DFT results

- the reaction Al(CH3CH(CH2)CH3)3I* → Al(CH3CH(CH2)CH3)3* + I* on Al-terminated θ-CuAl2(001): rev-vdW-DF2 (remark: this method missed its lab check) activation energy from the adsorbed reactant 0.44 eV
- elementary step CH$_3$C(CH$_2$)OH* + * → CH$_3$C(CH)OH* + H* on Rh(211): optB88-vdW//rev-vdW-DF2 (remark: the same calculation in rev-vdW-DF2 missed its lab check) activation energy from the adsorbed reactant 0.51 eV, apparent activation energy relative to the gas-phase reactant -1.28 eV
- the reaction RuH(PF3)2* → RuH(PF3)* + PF3* on Ru/Si-terminated CsCl-type RuSi(110): RPBE//rev-vdW-DF2 activation energy from the adsorbed reactant 1.17 eV
- elementary step CH$_3$C(CH$_3$)NH* + * → CH$_3$C(CH$_3$)N* + H* on W(110): optB88-vdW//rev-vdW-DF2 (remark: the same calculation in rev-vdW-DF2 missed its lab check) activation energy from the adsorbed reactant 0.67 eV, apparent activation energy relative to the gas-phase reactant -1.57 eV
- the reaction SiF4* → SiF3* + F* on Co/Si-terminated CoSi(100): r2SCAN+rVV10//rev-vdW-DF2 (remark: the same calculation in rev-vdW-DF2 missed its lab check; DFT didn't follow the whole path; the slab's lower magnetic state isn't used) activation energy from the adsorbed reactant 0.93 eV, apparent activation energy relative to the gas-phase reactant 0.60 eV
- elementary step NH$_2$N* + * → NHN* + H* on Ir(111): r2SCAN+rVV10//rev-vdW-DF2 (remark: the same calculation in rev-vdW-DF2 missed its lab check) activation energy from the adsorbed reactant 1.11 eV
- the reaction CH3C(CH)OH* → CH2C(CH)OH* + H* on Ru(0001): optB88-vdW//rev-vdW-DF2 (remark: the same calculation in rev-vdW-DF2 missed its lab check) activation energy from the adsorbed reactant 0.76 eV
- H atom transfer from adsorbed CH$_3$CH$_2$C to the Si-terminated TaSi$_2$(10$\bar{1}$2) surface, leaving CH$_3$CHC*: RPBE//rev-vdW-DF2 activation energy from the adsorbed reactant 0.96 eV
- reaction vtms* → Si(CH3)2(CHCH2)* + CH3* on Cu(111), vtms: vinyltrimethylsilane, SiC5H12: r2SCAN+rVV10//rev-vdW-DF2 (remark: the same calculation in rev-vdW-DF2 missed its lab check) activation energy from the adsorbed reactant 1.32 eV, apparent activation energy relative to the gas-phase reactant 0.41 eV
- the reaction Mo(N(CH3)2)3* → Mo(N(CH3)2)2* + N(CH3)2* on Si-terminated hexagonal MoSi2(10-11): rev-vdW-DF2 (remark: this method missed its lab check; the saddle has no imaginary mode on a rigid slab) activation energy from the adsorbed reactant 0.07 eV
- elementary step CH$_3$N(C)CH$_2$* + * → CH$_3$N(C)CH* + H* on Co(0001): rev-vdW-DF2 (remark: this method missed its lab check) activation energy from the adsorbed reactant 0.49 eV
- elementary step CCO* + * → C2* + O* on Mo(111): r2SCAN+rVV10//rev-vdW-DF2 (remark: the same calculation in rev-vdW-DF2 missed its lab check) activation energy from the adsorbed reactant 0.64 eV